Task: estimate the HSE result for Cd2Hg3S3Se2 (space group No. 166) (with the lattice vectors of Cd2Pb3S3Se2).
Answer: theoretical band gap 0.00 eV

Q: What does DFT-LDA give for Sc2Si4O11 (space group No. 2) (uniaxial strain ε = -1.6% along [100])?
A: The theoretical band gap is 3.93 eV.